Simulation summary

According to LAK on r2SCAN geometries, an O atom (bonded to 1 In, 1 Ga and 2 Zn; 2.87 Å from the defect) at an O vacancy holding two H (charge +2; as one H on metal and a hydroxyl; the missing O was bonded to 3 Ga; nearest metals Ga at 1.6 Å, Ga at 2.1 Å, Ga at 2.7 Å, Ga at 2.9 Å and In at 3.4 Å) in non-crystalline InGaZnO4 formed by cooling at 3 kelvin per picosecond (remark: such values missed their lab check; a learned potential made the glass; includes a lasting rearrangement of the glass) has a C_Q(¹⁷O) of -2.88 MHz.